Calculated properties

## Sr$_{2}$Sb$_{2}$O$_{5}$ (Pnma)
r2SCAN results
bandgap pressure coefficient α$_{P}$: -36.0 meV/GPa
computed hydrostatic deformation potential of the gap (dE_g/dlnV): 1.60 eV
computed dE_g^dir/d ln V: 1.48 eV
bulk modulus: 44.3 GPa

## Li$_{2}$GeSiSe$_{4}$ (Pmn2$_{1}$)
r2SCAN results
volume: 24 Å³/atom

## K3LiSiO4 (P21/c)
r2SCAN results
bandgap pressure coefficient α$_{P}$: 165 meV/GPa
computed hydrostatic deformation potential of the gap (dE_g/dlnV): -6.57 eV
computed dE_g^dir/d ln V: -6.57 eV
bulk modulus: 39.9 GPa

## Th2OsI2 (R-3m)
r2SCAN+rVV10 results
density of states at the Fermi energy including spin-orbit interaction: 0.24 per eV per atom